First-principles data

According to rev-vdW-DF2 on r²SCAN+rVV10 geometries, one C atom on free-standing monolayer h-BN with a single B vacancy (remark: r2SCAN+rVV10 missed the one such barrier measured; partly strain, at r2SCAN+rVV10's lattice constant) has a transmission transition-state energy referenced to the adsorbed atom on the undefected layer of -12.42 eV.